HSE06 run on MgY4Ga3 (P4/mmm), neutral Mg vacancy, 32-atom cell, from the pure elements (remark: doubtful: it includes the strain energy of another functional's geometry) finished: ΔE_f = 0.4 eV
HSE06 run on RhBa2 (P-3m1, no. 164), (11-20) facet, 6.6 Å thick (remark: doubtful: it includes the strain energy of another functional's geometry) finished: surface energy per unit area = 0.4 J m-2
r2SCAN run on SnBa4P (P4/mmm, no. 123), neutral V(P), supercell size: 24 atoms, reference: pure elements finished: ΔE_f = 3.6 eV
OFR2 run on SnGaPb7 (P312, no. 149) finished: N(E) within ~0.4 eV of E_F = 0.436 states/eV per atom
PBEsol run on Ga7Hf (Fm-3m, no. 225), Si(Ga) (next to 12 Ga), site fraction 1/28 finished: N(E) within ~0.4 eV of E_F = 0.471 states/eV per atom
r2SCAN-L run on Zr2S (P-3m1, no. 164), Te(S), site fraction 1/9 (remark: doubtful: it includes the strain energy of another functional's geometry) finished: energy of substitution = 3.0 eV
r2SCAN run on TiSiC2 (P-4m2, no. 115), (100) facet, 7.9 Å thick finished: VBM depth below vacuum = 4.5 eV
MEAM (force field) run on PtFe3 (P6_3/mmc, no. 194) finished: bulk elastic modulus = 200 GPa
r2SCAN run on In5GaN4As2 (P1), Ge substituting for As (next to 1 Ga and 3 In), 1 in 4 finished: energy of substitution = 1.0 eV
r2SCAN+SOC run on Ga7As5Sb2 (P1, no. 1), neutral V(Sb) (site 2 of 2), 28-atom supercell finished: theoretical energy gap between occupied and unoccupied states = 0.000 eV
PBEsol run on GaRbP (C2/m, no. 12), (010) facet, 4.0 Å thick finished: CBM depth below vacuum = 1.6 eV
HSE06 run on CoZrScGe2 (C2/m, no. 12), neutral Zr(i), supercell size: 30 atoms, reference: pure elements (remark: doubtful: it includes the strain energy of another functional's geometry) finished: ΔE_f = 4.3 eV
r2SCAN run on HgSn2S3 (I4/mmm, no. 139), (100) facet, 8.1 Å thick finished: theoretical band gap = 1.5 eV
HISS run on Ga3RhLa (I4mm, no. 107), (100) facet, 8.6 Å thick finished: N(E) within ~0.2 eV of E_F = 0.409 states/eV per atom
HISS run on Pb2Ca (Pnma, no. 62) finished: theoretical band gap = 0.0 eV
HLE17 run on Fe6GaSi (P4/mmm) finished: N(E) within ~0.4 eV of E_F = 0.782 states/eV per atom, spin polarization near E_F = -58.33 %, highest spin moment of any atom = 2.596 μ_B
HSE06 run on Ti2Si3Nb2C7 (Cm, no. 8), Ta(Nb) (site 2 of 2), site fraction 1/6 (remark: doubtful: it includes the strain energy of another functional's geometry) finished: energy of substitution = -0.2 eV
r2SCAN run on Zr4BTe4 (C2/m), P substituting for Te (4-fold site), 1 in 12 finished: energy of substitution = 0.6 eV
vdW-DF2 run on Ga6Ir4Y, slab cut parallel to the (001) plane, ≈9-Å-thick layer with the outermost Ga substituted by Al, indices in the ordered crystal's lattice basis finished: work function = 4.3 eV
HSE06 run on ordered Cd0.5Hg0.5Se (Cm, no. 8), (010) facet, 10.8 Å thick finished: theoretical E_g (direct) = 1.466 eV
r2SCAN+rVV10 run on Pt7MnSr2P3 (F222, no. 22), Sb(P) (4-fold site), site fraction 1/6 (remark: doubtful: it includes the strain energy of another functional's geometry) finished: energy of substitution = 1.3 eV
AM05 run on BaSr3Bi2S (I4mm) finished: cell volume per atom = 38 Å^3/atom
PBEsol run on AuCu4 (I4/mmm), (110) surface, 5.8 Å film finished: N(E) within ~0.2 eV of E_F = 0.353 states/eV per atom
SevenNet-l3i5 (machine-learned potential) run on AuPd14Nb (P4/mmm, no. 123), neutral V(Pd) (site 1 of 5), supercell size: 32 atoms, reference: pure elements finished: ΔE_f = 1.0 eV